magnesium diffusing along a symmetric Σ3 (112)[1-10] tilt boundary in FCC aluminum by PBEsol (remark: the same calculation in r2SCAN missed its lab check) → segregation energy from its most stable site in bulk Al (negative if bound) -0.20 eV